Calculated properties

Compound & Symmetry & System & Theory & Remark & Result \\
\hline
amorphous SiO₂ with 1.4 free OH per nm² & - & reaction Si* + TiF4(g) → [1 Ti in Si's place]* + SiF4(g) at a top Si atom (originally bonded to 4 O), surface area of 1.45 nm² per cell & RPBE//r²SCAN+rVV10 & not checked against measurements; one patch of a glass that a learned potential made; the site is in a strained three-membered ring; the surface is metastable, as it has a lower form & ΔE_rxn of the conversion -0.06 eV \\
lone silver adatom on otherwise adsorbate-free β-Mo₂N(001) & - & - & r²SCAN+rVV10 & this method missed its lab check on barriers; the slab's magnetism may be an artefact & minimum activation energy for surface diffusion by hopping 0.787 eV; second-lowest directional hopping barrier for surface diffusion 0.890 eV \\
splitting of chemisorbed TaBr₂ into adsorbed TaBr and a bromine adatom on Al-terminated Al₃Ta(110) & - & - & RPBE//rev-vdW-DF2 & - & activation energy from the adsorbed reactant 0.60 eV \\
tetragonal MgPt₅As & P4/mmm & r2SCAN-relaxed structure & r²SCAN with spin–orbit coupling & - & ρλ along the a axis at constant λ 17.0 ×10⁻¹⁶ Ω m²; c-axis ρ₀λ figure of merit in the constant-mean-free-path approximation 19.5 ×10⁻¹⁶ Ω m²; ρ0λ from the directionally averaged conductivity in the constant-mean-free-path approximation 17.7 ×10⁻¹⁶ Ω m² \\
hydroxylated monoclinic ZrO2(-111), with 4.5 bridging OH per nm² & - & bis(ethylcyclopentadienyl)ruthenium adsorbed on a full inhibitor layer of acetylacetone (enol) (bound by Hacac + OH* → C5H7O2* + H2O; 3.0 per nm²), less one molecule per cell,, 1.33 nm² cell & r²SCAN+rVV10 & not checked against measurements; the reference layer relaxed to a lower form & molecular E_ads, negative for exothermic adsorption -0.91 eV \\
amorphous InGaZnO4 & - & one H2 molecule, at one cell's bottleneck, in a ring of 1 Ga, 1 In, 2 Zn and 4 O atoms, centred 2 Å from the nearest atom of the undisturbed glass, closest contact H to Zn 1.97 Å & rev-vdW-DF2 on r²SCAN+rVV10 geometries & not checked against measurements; a learned potential made the glass; bonds of the glass change; for the intact gas, which may also react with the glass & permeation energy barrier ΔE_perm (top of the easiest pathway through the glass, with the free gas as zero) 1.66 eV; overall diffusion barrier along the optimal minimum-energy path (MEP) through the glass, referenced to the lowest-energy site 1.29 eV \\
gaseous AlF3(NCMe) & - & name: (acetonitrile)trifluoroaluminium & binary-encounter-Bethe (BEB) theory on Hartree-Fock orbitals with an ωB97M-V threshold & not checked against measurements; its ionization threshold is unsure & total electron-impact ionization cross section at 15 eV 0.235 Å²; total electron-impact ionization cross section at 20 eV 1.63 Å²; total electron-impact ionization cross section at 30 eV 5.03 Å²; total electron-impact ionization cross section at 50 eV 8.57 Å²; total electron-impact ionization cross section at 70 eV 9.92 Å²; total electron-impact ionization cross section at 100 eV 10.4 Å² \\
gaseous Rh(hfac)(cod) & - & name: (1,5-cyclooctadiene)(hexafluoroacetylacetonato)rhodium & binary-encounter-Bethe (BEB) theory on Hartree-Fock orbitals with an ωB97M-V threshold & not checked against measurements; Hartree-Fock's electronic state may differ from DFT's & Maxwell-averaged electron ionisation rate coefficient ⟨σv⟩ at Te = 2 eV 8.1e-16 m³/s; Maxwell-averaged electron ionisation rate coefficient ⟨σv⟩ at Te = 3 eV 5.9e-15 m³/s; Maxwell-averaged electron ionisation rate coefficient ⟨σv⟩ at Te = 5 eV 3.8e-14 m³/s; Maxwell-averaged electron ionisation rate coefficient ⟨σv⟩ at Te = 10 eV 2.2e-13 m³/s \\
gaseous InI & - & name: indium monoiodide & r²SCAN-D4//ωB97X-D3(BJ) & not checked against measurements & first vertical ionization energy 8.68 eV; adiabatic electron affinity 0.77 eV \\
bulk polar orthorhombic (Pca21) HfO2 & - & - & PBEsol on r²SCAN+rVV10 geometries & not checked against measurements & E − E(bulk monoclinic P21/c) 60.0 meV per cation \\
organosilica glass (SiCOH) with equimolar CH3 and Si (model composition Si₂₂C₂₂O₃₃H₆₆) & - & one CO2 molecule & transition-state theory on rev-vdW-DF2 on r²SCAN+rVV10 geometries & not checked against measurements; the glass is a bond-switching model; uncertain by an order of magnitude or more; a real film may be far more permeable; in some cells a lower path may be missing, or one of the path's saddles is unconfirmed, so the barrier may be too low, or the gas only turns or shifts at the saddle & log10 P (P in mol m⁻¹ s⁻¹ Pa⁻¹, dilute gas, 25 °C, median of 5 cells) -18.1; log10 P (P in mol m⁻¹ s⁻¹ Pa⁻¹, dilute gas, 200 °C, median of 5 cells) -16.9; log10 P (P in mol m⁻¹ s⁻¹ Pa⁻¹, dilute gas, 400 °C, median of 5 cells) -16.3 \\
short-circuited Pt(111)/wurtzite Al₀.₆₇Sc₀.₃₃N(0001)/Pt(111) capacitor & - & 8 cation planes thick, ordered alloy with zigzag chains of the rarer cation, fcc Pt strained to fit the film, abrupt single-domain model, with 1/3 N removed and 1/3 O added for each outermost cation at its top interface & spin-polarized r²SCAN+rVV10 on geometries relaxed without spin & not checked against measurements & [E(P↑) − E(P↓)]/A 0.02 J m-2 \\
hexagonal Zr (zirconium) & P6₃/mmc & copper on a zirconium site at an I2-type (0001) stacking fault & RPBE on r²SCAN geometries & not checked against measurements & segregation energy at the site closest to the fault plane (negative = bound) -0.008 eV; E_seg at the most stable site near the fault, negative for binding -0.110 eV \\
gaseous SnCl(CO) & - & name: carbonylchlorotin & ωB97M-V//ωB97X-D3(BJ) & not checked against measurements & adiabatic ionisation energy 6.85 eV \\
monolayer MoS2, after replacing 2.9 S per nm² by F & - & 1.40 nm² cell & RPBE//r²SCAN+rVV10 & - & surface-modification-induced change in vacuum level relative to the electrostatic potential at the slab center 0.12 eV \\
Br loss from SiBrI* to give SiI* and Br* on Si-terminated C49-TiSi₂(021) (a axis shortest, b axis longest) & - & - & rev-vdW-DF2 & not checked against measurements & energy change of the surface reaction, each species adsorbed on its own -0.80 eV \\